First-principles data

Task: estimate the GGA-PBEsol result for InAlNb₆ (space group Pm3̄, cubic).
Answer: density of electronic states g(E) within roughly 0.2 eV on either side of the Fermi level 1.423 states/eV per atom

Q: What does TPSS give for NbSiC₂ (space group P6₃mc, hexagonal)?
A: The density of electronic states g(E) within roughly 0.2 eV on either side of the Fermi level is 0.449 states/eV per atom.

Q: What does DFT-LDA give for Ta2Se5 (space group Cmmm) (remark: doubtful: the average over energy may be far from the value at the Fermi level itself, and can even change the other way)?
A: The density of electronic states g(E) within roughly 0.2 eV on either side of the Fermi level is 0.607 states/eV per atom.

Q: What does GGA-PBE give for Sn₃Cu₅ (space group P6̄m2, hexagonal) (fixed Cu₅Co₃ cell)?
A: The density of electronic states g(E) within roughly 0.2 eV on either side of the Fermi level is 0.269 states/eV per atom.

Task: estimate the GGA-PBE result for Co2PdPtCu4 (space group P4mm) (on the lattice of Co2NiPtCu4).
Answer: density of electronic states g(E) within roughly 0.2 eV on either side of the Fermi level 0.695 states/eV per atom, spin polarisation in the vicinity of the Fermi level -49.06 % and maximum spin magnetic moment on a single atom 1.773 μB

Task: estimate the GGA-PBE result for Pb₃Ge₂Si (space group P3m1, trigonal) (fixed Sn₃Ge₂Si cell).
Answer: density of electronic states g(E) within roughly 0.2 eV on either side of the Fermi level 0.117 states/eV per atom

Q: What does GGA-PBEsol give for WMo (space group R-3m)?
A: The density of electronic states g(E) within roughly 0.2 eV on either side of the Fermi level is 0.801 states/eV per atom and the avg. Fermi velocity vF is 6.615 10⁵ m/s.

Q: What does r²SCAN give for NiZnB (space group Pmn2₁, orthorhombic)?
A: The density of electronic states g(E) within roughly 0.2 eV on either side of the Fermi level is 0.329 states/eV per atom.

Task: estimate the r²SCAN result for κ-AlFe₃C (biaxially strained by -0.75% in the (110) plane).
Answer: density of electronic states g(E) within roughly 0.2 eV on either side of the Fermi level 0.679 states/eV per atom, spin polarisation in the vicinity of the Fermi level 25.48 % and maximum spin magnetic moment on a single atom 1.670 μB

Q: What does DFT-LDA give for IrSrPb₂O₆ (space group Fm3̄m, cubic) (at 9 GPa)?
A: The density of electronic states g(E) within roughly 0.2 eV on either side of the Fermi level is 0.511 states/eV per atom.

Task: estimate the LAK result for Ti₃TaSi₄ (space group Pm, monoclinic).
Answer: density of electronic states g(E) within roughly 0.2 eV on either side of the Fermi level 0.439 states/eV per atom

Q: What does GGA-PBEsol give for SnIn₃Ag₃Sb (space group Pmm2, orthorhombic)?
A: The density of electronic states g(E) within roughly 0.2 eV on either side of the Fermi level is 0.371 states/eV per atom.